First-principles data

| formula | case | method | remark | Si-H bond length, charge state 0 [angstrom] | Si-H stretch harmonic vibrational frequency in the 0 charge state [cm^-1] | fundamental Si-H stretch frequency (anharmonic), charge state 0 [cm^-1] | harmonic Si–deuterium stretch wavenumber, q = 0 [cm^-1] | Si-D local vibrational mode (LVM) frequency with anharmonic correction, charge state 0 [cm^-1] |
|---|---|---|---|---|---|---|---|---|
| HfO2/SiO2 stack on Si(110) | Si dangling bond (backed by three Si, a centre of the Pb family) with added H near the interface, 0.9 Å into the Si from interface 1, the upper (110) face of Si against SiO2 | r2SCAN | one site in one model; this method missed its lab check | 1.465 | 2350 | 2294 | 1691 | 1662 |
| P on Si's site with added H near the interface of Si4O5N2 on Si(001) | 3.5 Å into the Si from interface 1 | r2SCAN | one site in one model; its depth differs with its charge; this method missed its lab check | 1.527 | 1887 | 1785 | 1358 | 1305 |
| an O vacancy with added 2 H near the interface of SiO2 on the polar faces of 4H-SiC (model 3) | 0.8 Å into the amorphous SiO2 from interface 1, the Si face, (0001), of 4H-SiC against SiO2 | r2SCAN | one site in one model; this method missed its lab check | 1.458 | 2360 | 2298 | 1698 | 1666 |